compound & system & functional & surface deformation energy [eV] & energy cost of distorting the adsorbate from its free geometry to its adsorbed geometry [eV] & interaction energy between the distorted adsorbate and distorted surface [eV] & adsorption energy contribution from nonlocal vdW correlation [eV] \\
\hline
SF$_6$ adsorbed on α-cristobalite SiO$_2$(101) with 4.9 × 10¹⁴ single silanols per cm² & adsorbed without dissociation, 0.61/nm² & r2SCAN+rVV10 & 0.00 & 0.00 & -0.30 & -0.22 \\